First-principles data

formula  symmetry  system  functional  result
ordered Mg0.5Cd0.5Se0.25Te0.75  Amm2, no. 38  -  HSE  computed smallest direct gap 2.039 eV
sodium indium gallium bromide NaIn2GaBr4  P2/m, no. 10  -  GW (G0W0@r²SCAN)  computed smallest direct gap 2.521 eV
pyrophyllite dehydroxylate (Al2Si4O11)  -  +0.75% biaxial strain in the (001) plane  DD-PBE0  computed smallest direct gap 8.649 eV
SrNa2SiTe4  I222, no. 23  on the lattice of SrAg2SiTe4  HSE  computed smallest direct gap 1.611 eV
Sr2OIBr  Ima2, no. 46  +1.5% biaxial strain in the (100) plane  r²SCANh  computed smallest direct gap 4.656 eV; energy relative to the unstrained cell 1.630 meV/atom; mean in-plane stress, positive in tension 0.554 GPa
cesium lead zinc fluoride Cs2PbZnF6  Fm-3m, no. 225  -  HSE  computed smallest direct gap 6.476 eV
CdGePAs  I212121, no. 24  -  B3PW91  computed smallest direct gap 1.323 eV
N2O (dinitrogen monoxide)  Pnma, no. 62  at 1 GPa  HSE06+D3  computed smallest direct gap 7.640 eV